DFT results

trigonal SnGe₇Si₄ (space group P3m1, trigonal) by DFT-PBEsol (remark: without LO-TO splitting) -> highest-frequency Γ mode without LO–TO splitting 384 cm^-1